DFT results

Compound; Symmetry; System; Functional; Remark; Result
Si32P4O74 model of phosphosilicate glass with one phosphorus atom per eight silicon atoms; -; reaction P-O + H2S → P-SH + H-O of one molecule with one P-O bond, at one 1.58 Å bond between the attacked P (bonded to 4 O) and the leaving O (bonded to 1 P and 1 Si, bond angle 143°), selected for its low transition state; r2SCAN on r2SCAN+rVV10 geometries; "not checked against measurements; the glass is a bond-switching model"; energy of the molecule beside the bond before it reacts (relative to the free gas and the empty glass) -0.13 eV
cubic magnesium monoxide (MgO); Fm-3m; Pd interstitial, lowest-energy state along the hop path; HSE06 hybrid DFT; not checked against measurements; "lowest principal value of the elastic dipole (positive if it expands the crystal) (charge +2, Fermi level at the valence band top) 13.2 eV; middle principal value of the elastic dipole (positive if it expands the crystal) (charge +2, Fermi level at the valence band top) 39.9 eV; highest principal value of the elastic dipole (positive if it expands the crystal) (charge +2, Fermi level at the valence band top) 43.8 eV"